Task: estimate the vdW-DF-cx result for PbSc2B2S7 (R32) (remark: doubtful: it includes the strain energy of another functional's geometry).
Answer: E_f -0.93 eV/atom